First-principles data

* vacancy-compensated Er-doped Pca2₁ HfO2, Er on 6.25% of cation sites and vacancies on 1.56% of O sites, coherent with the (001) plane of the polar phase at -2% biaxial strain, in its own most stable orientation, one SQS supercell (Hf30Er2O63): r2SCAN+rVV10 (remark: not checked against measurements) energy relative to the polar o-phase (Pca2_1) film -25.0 meV per formula unit
* amorphous form of InGaZnO4, In atom (with a share of the trapped electrons; neighbours O at 2.04, 2.20, 2.23 and 2.37 Å; nearest metal Zn at 2.94 Å; 2.05 Å from the defect) at an O vacancy holding one H (charge -1; as H on metal; the missing O was bonded to 3 In and 1 Zn; nearest metals In at 1.7 Å, Zn at 1.7 Å, In at 2.1 Å, In at 2.5 Å and Ga at 3.6 Å): HSE06 on r2SCAN geometries (remark: such values missed their lab check, which had only other elements; a learned potential made the glass; it may ionize in a larger cell; metals trap two of the electrons, and in HSE06 such forms are almost never as stable as charge +1) ¹¹⁵In NMR quadrupolar coupling parameter C_Q -300 MHz, asymmetry parameter of the nuclear quadrupole interaction 0.28
* h-BN, Be replacing B paired with Be replacing B (BeB–BeB), at the measured lattice, charge 0, spin 1, about C1 symmetry, nucleus: N with 2 B at 1.42 to 1.43 Å and 1 Be at 1.60 Å, 2.54 Å from the atom with the most spin: r2SCAN on HSE06 geometries (remark: in a test radical the isotropic part was over 25% off the all-electron value) ¹⁴N Fermi contact hyperfine constant 11.2 MHz, ¹⁴N anisotropic hyperfine constant b (A∥ = a + 2b) 4.70 MHz
* pristine AlN(10-10), band of the rock of CH3 bonded to N (the higher in wavenumber of 2 such; 4 modes per cell) at the reacting site after the step Hf(NMe2)4 → Hf(NMe2)3* + NMe2*, computational cell 0.9 nm² in area: DFT (PBEsol) (remark: not checked against measurements; the product may have lower forms; rough, from few k-points) integrated IR absorption intensity per cell, summed over both in-plane polarisations 31 km/mol
* ordered In0.25Al0.75As [P-43m, no. 215], Pb replacing Al (PbAl), ordered alloy, elemental reference states for all atomic chemical potentials: r2SCAN with HSE06 band edges (remark: not checked against measurements) midgap formation energy 1.95 eV, energetically most favorable charge state, Fermi level halfway between VBM and CBM 1 e
* bixbyite In2O3, Os replacing In (OsIn), In site in a shell of 6 O, mean radius 2.18 Å, charge states +3 and +2 with net moments of 2 μB and 3 μB respectively, the +3 state being metastable: HISS (remark: the carrier changes its orbital on the way; such barriers missed their lab check, and real ones can be far lower) ΔE_b for electron capture, q = +3 (classical, from potential energy curves along the configuration coordinate) 1.00 eV, Marcus-theory energy barrier to electron capture, initial charge +3 1.11 eV
* adsorbed atomic Cl on Si-terminated Mo3Si(110) precovered with 14.8 × 10¹⁴ N atoms/cm², slab area 1.35 × 10⁻¹⁴ cm² per cell: r2SCAN+rVV10//rev-vdW-DF2 (remark: the same calculation in rev-vdW-DF2 missed its lab check on clean surfaces; the surface itself rearranges; the layer rearranges into a lower form than its reference; the layer has a lower arrangement that the search missed; may include a further rebuilding of the surface) energy of adsorption (negative = exothermic) -4.12 eV
* gas-phase protolysis Ir(EtCp)(CO)2 + HI → IrI(CO)2 + EtCpH, EtCpH: 1-ethylcyclopentadiene: transition-state theory with Eckart tunneling on ωB97M-V//ωB97X-D3(BJ) (remark: this method missed its lab check on rates) log10 per-collision reaction probability (HPL, 100 °C) -18.4, log10 per-collision reaction probability (HPL, 200 °C) -15.5, log10 per-collision reaction probability (HPL, 300 °C) -13.6, log10 per-collision reaction probability (HPL, 400 °C) -12.2
* reaction N2H4* → 2 NH2* on Rh(111) precovered with 1.9 (MeCp) per nm², slab area 1.57 × 10⁻¹⁴ cm² per cell: optB88-vdW//rev-vdW-DF2 (remark: the same calculation in rev-vdW-DF2 missed its lab check on clean surfaces' barriers) intrinsic activation energy of the surface step, from the adsorbed reactant 0.37 eV, reverse activation barrier from the separately adsorbed products 1.74 eV
* amorphous ternary oxide containing indium and gallium in a mole ratio of 1 to 2, Ga atom (bonded to 4 O; 3.84 Å from the defect) at an O vacancy holding one H (charge +1; as H on metal; the missing O was bonded to 1 In and 2 Ga; nearest metals Ga at 1.8 Å, Ga at 1.9 Å, In at 2.1 Å, Ga at 3.0 Å and Ga at 3.3 Å): HSE06 on r2SCAN geometries (remark: such values missed their lab check; a learned potential made the glass) ⁷¹Ga NMR quadrupolar coupling parameter C_Q -18.1 MHz
* the product complex of the gas-phase protolysis InCp + HCl → InCl + CpH, singlet: ωB97M-V//ωB97X-D3(BJ) (remark: not checked against measurements) ΔH(298 K) relative to separated reactants -60.3 kJ/mol
* amorphous form of Ga2O3, Ga atom (neighbours O at 1.84, 1.89, 1.94, 2.00 and 2.05 Å; nearest metal Ga at 3.04 Å; 2.52 Å from the defect) at interstitial H (charge +1; as a hydroxyl; nearest metals Ga at 2.4 Å, Ga at 2.5 Å, Ga at 3.0 Å, Ga at 3.1 Å and Ga at 3.2 Å): r2SCAN meta-GGA (remark: not checked against measurements; a learned potential made the glass; without the cell's charged background, about 0.2 eV higher per unit of positive charge; with the core hole its sign may differ) initial-state chemical shift of the Ga 1s binding energy from its mean in the defect-free film 0.34 eV, change in the atom's initial-state Ga 1s binding energy on introducing the defect 0.62 eV
* otherwise H-covered Si(110), reaction SnH3* + H* → SnH2* + H2(g) (elimination from an adsorbed fragment; the group's H leaves with the other site's H) at two bonded surface atoms (Si-SnH3 and Si-H), 1.25 nm² cell: transition-state theory on HSE06-D3(BJ)//r2SCAN+rVV10 with a ωB97M-V cluster correction (remark: not checked against measurements) log10 of the first-order rate constant for barrier crossing in 1/s at 400 °C -3.0, log10 of the first-order rate constant for barrier crossing in 1/s at 600 °C 0.8, log10 of the first-order rate constant for barrier crossing in 1/s at 800 °C 3.1, log10 of the first-order rate constant for barrier crossing in 1/s at 1000 °C 4.8
* reaction AlH2(Cp)* → AlH2* + (Cp)* on Al-terminated Ni2Al3(10-11): r2SCAN+rVV10//rev-vdW-DF2 (remark: the same calculation in rev-vdW-DF2 missed its lab check; an earlier saddle may be higher; no saddle was found on the path) maximum energy along the proposed reaction path, relative to the gas-phase reactant -2.29 eV
* hydroxylated (-111)-oriented monoclinic HfO2 surface with 2.3 × 10¹⁴ terminal and 2.3 × 10¹⁴ bridging OH per cm², band of the antisymmetric Hf-O stretch of O bonded to three Hf and Ru (mixed with the Hf-O stretch of O bonded to two Hf and Ru; the lower in wavenumber of 2 such; 2 modes per cell) at the reacting site after the step O-H* + RuCp2 → O-Ru(C5H5)* + CpH, computational cell 1.3 nm² in area: r2SCAN+rVV10 (remark: such values missed their lab check in r2SCAN+rVV10; the product may have lower forms) harmonic wavenumber of the lowest mode in the band 501 cm-1, position of the band's highest-lying mode in the harmonic approximation 527 cm-1
* ordered In0.125Al0.875N [Cm, no. 8], Re replacing Al (ReAl), ordered alloy, Wyckoff position 4b, coordinated by 4 N at an average distance of 1.90 Å: r2SCAN with HSE06 band edges (remark: spin-orbit coupling matters here, and is left out; less sure for a partly filled d or f shell; the host's gap may be too narrow) (2+/1+) thermodynamic transition level above the valence band edge 2.33 eV, (2+/1+) thermodynamic transition level below the conduction band edge 2.20 eV, (1+/0) thermodynamic transition level above the valence band edge 3.22 eV, (1+/0) thermodynamic transition level below the conduction band edge 1.31 eV, (0/1−) thermodynamic transition level above the valence band edge 3.99 eV, (0/1−) thermodynamic transition level below the conduction band edge 0.54 eV
* rutile SnO2, Ca diffusing interstitially, path: the lowest for long-range travel along one line, charge +2: DFT (PBEsol) (remark: not checked against measurements) lowest principal value of the migration dipole tensor, P_saddle − ⟨P_ground⟩ with the ground state averaged over its orientations (positive when it dilates the lattice) -2.7 eV, intermediate principal component of the activation elastic dipole, saddle point minus orientation-averaged ground state (positive if it expands the crystal) 0.8 eV, maximum eigenvalue of the elastic dipole difference P_saddle − ⟨P_gs⟩, with ⟨ ⟩ the average over orientations (positive = expansive) 0.8 eV
* acid attack by aqueous H3O⁺ on SiH3-OH that hydrolyzes its Si-O bond, extra explicit waters: 3, etchant: 1 M, mechanism: associative: PBE0-D3(BJ)/SMD//B3LYP-D4 (remark: this method missed its lab check; probably too high, as the hydronium must stay beside the bond) reactant-complex free energy at 25 °C, referenced to the free reactants 23.1 kJ/mol, ΔG(separated reactants → intermediate adduct) at 25 °C 46.6 kJ/mol, G_rel of the product complex (25 °C, reference: infinitely separated reactants) 23.6 kJ/mol
* Ge(100)-(2×1), with one H on each dimer atom, reaction Ge-H* + SiH2(NEt2)2 → Ge-SiH2(NEt2)* + HNEt2 (ligand exchange on a hydrogen-ended surface), 1.28 nm² cell: r2SCAN+rVV10 (remark: not checked against measurements) adsorption energy before reaction (negative if bound) -0.63 eV, reaction energy after desorption of the gaseous product, relative to the separated reactants -0.10 eV, reaction energy from separated reactants to adsorbed products, before desorption -0.37 eV, E_des of the gaseous product 0.27 eV
* 4H-SiC, vanadium replacing Si paired with Ga replacing Si, hk configuration on Si sites, total magnetic moment 1 μ_B for q = -1 and 2 μ_B for q = -2: HSE06 hybrid DFT (remark: the pair isn't bound at some charges) configuration-coordinate difference ΔQ between the q = -1 and q = -2 equilibrium geometries 0.66 amu^½ Å, max. atomic displacement, -1/-2 0.07 Å
* Ru [P63/mmc], Ta-N pair (Ta on Ru's site and interstitial N), 96-site supercell, 3.63 Å apart, sharing 2 host neighbours, N beside 6 Ru: r2SCAN meta-GGA (remark: not checked against measurements) pair binding energy (positive when binding is favorable) 0.083 eV
* amorphous In-Ga-Zn oxide (In:Ga:Zn = 3:1:1), Zn atom (with a share of the trapped electrons; neighbours O at 1.89, 1.98 and 2.27 Å; nearest metal Ga at 2.33 Å; 1.76 Å from the defect) at an O vacancy with one H 3.9 Å away (charge -1; as H on metal; the missing O was bonded to 2 In and 1 Zn; the metals nearest to the vacant site are Ga at 1.1 Å, Zn at 1.8 Å, Zn at 2.0 Å, In at 3.3 Å and Zn at 3.4 Å): LAK ΔSCF on r2SCAN geometries (remark: not checked against measurements; a learned potential made the glass; it may ionize in a larger cell; metals trap two of the electrons, and in HSE06 such forms are almost never as stable as charge +1; without the cell's charged background, about 0.2 eV higher per unit of positive charge) zinc 2p core-level binding energy minus its mean value in the film without defects -0.16 eV
* ScAl [Pm-3m], Mo migration by the vacancy mechanism, on Al's site, paired with a vacancy of Al: r2SCAN meta-GGA (remark: not checked against measurements) impurity–vacancy binding energy (positive if attractive) -0.16 eV
* initially bare amorphous Al2O3 surface at an adsorbed HBr coverage of 2.7 nm⁻², periodic surface cell, 1.11 nm² in area: r2SCAN+rVV10 (remark: a rebuilt layer, which a real surface needn't reach; one patch of a glass that a learned potential made) pre-modification mean Bader charge of surface O that becomes bonded to 1 added H -1.68 e, mean net atomic charge (Bader) after modification, surface O with 1 added H neighbours -1.53 e, initial mean bond distance to back-bonded Al neighbours, intact bonds, for surface O that takes up 1 added H 1.703 Å, average length of the unbroken O–Al back bonds after surface modification, for surface O atoms with 1 added H attached 1.824 Å
* ferroelectric o-phase (Pca21) Hf0.5Zr0.5O2 (001) layer between two grounded Mo (110) contacts, film of 8 cation layers, cation-ordered alloy, lattice-matched bcc Mo, sharp interfaces and one domain, cubic fluorite as the P = 0 reference, first metal plane of the top electrode made of Ta, P up, toward the top interface: PBEsol on r2SCAN+rVV10 geometries (remark: not checked against measurements) top-interface electron barrier change from the unmodified interface -0.24 eV
* Co [Fm-3m, no. 225], suspended 1.27 nm diameter [110]-oriented nanowire, 30-atom repeat unit: r2SCAN on rescaled PBEsol geometries (remark: not checked against measurements) energy per atom relative to the bulk crystal at 0 K 0.556 eV/atom, excess energy normalized by the nominal surface area at 0 K 2.65 J m-2
* reaction Ru(acac)2(CO)2* → Ru(CH3C(O)CC(CH3)O)(acac)(CO)2* + H* on Al-terminated RuAl(100) precovered with 14.9 Al per nm², 1.61 nm² cell, acac: acetylacetonate: rev-vdW-DF2 (remark: the layer is metastable) r(C···H) of the scissile bond in the transition structure 1.76 Å, modulus of the imaginary harmonic frequency of the transition structure on a rigid slab 992 cm-1, net atomic Bader charges summed over the adsorbate in the transition state -2.32 e, ΔE_ZPE‡ for the forward reaction -0.20 eV
* β-Si3N4 [P63/m], Al on Si's site next to Si on N's site, on the N site with 3 Si neighbours at a mean 1.74 Å, net spin 0 μB at charge 0 and 1 μB at charge -1, in a metastable form at charge 0: HSE06 hybrid DFT (remark: one charge is never the lowest (negative U); the pair isn't bound at some charges; such energies were too low in their lab check) vertical luminescence energy for conduction-band electron capture, initial defect charge 0 1.27 eV, vertical absorption energy for exciting an electron from the defect at charge -1 to the conduction band 3.92 eV, vertical emission energy for radiative capture of a hole by the defect in charge state -1 1.85 eV, E_abs for hole photoemission to the valence band from q = 0 (vertical) 4.50 eV
* polar orthorhombic (Pca2_1) ZrO2, Mg on 3.12% of cation sites, compensating O vacancies on 1.56% of O sites, uncompensated O vacancies on 1.56% of O sites, fully relaxed Zr31MgO62 supercell, one special quasi-random structure: r2SCAN meta-GGA (remark: not checked against measurements) average low-frequency dielectric constant at constant strain 26.0, direction-averaged optical permittivity 5.14, low-frequency dielectric constant along [100], the long axis, at constant strain 21.5, constant-strain static dielectric constant, b-axis component 27.4, static dielectric constant along the polar c axis at fixed strain 29.1
* zinc-blende GaP, native Ga interstitial (Ga_{i}), spin state with total moment 1 μB for defect charge +2 and 0 μB for defect charge +1, metastable form of the defect at charge +1: r2SCAN meta-GGA (remark: such barriers missed their lab check, and real ones can be far lower) E_b,p (classical, CC diagram, q = +1 before capture) 0.13 eV, E_b (Marcus), hole capture, q = +1 0.14 eV
* amorphous ternary oxide containing indium and zinc in a mole ratio of 2 to 1, O atom (neighbours Zn at 1.92 Å (which has 4 O), Zn at 1.93 Å (4 O), Zn at 1.95 Å (4 O), Zn at 1.99 Å (4 O)), non-defective cell, melt-quench realization 3: HSE06 ΔSCF on r2SCAN geometries (remark: not checked against measurements; a learned potential made the glass) oxygen 1s core-level binding energy minus its mean value in the film without defects 0.62 eV
* Mo2C [Pbcn, no. 60], Rh replacing Mo (RhMo): r2SCAN meta-GGA net Bader charge of rhodium -0.12 e, magnetic moment on the Rh atom 0 μ_B, V_rel -0.9 Å^3, shortest rhodium-carbon distance 2.08 Å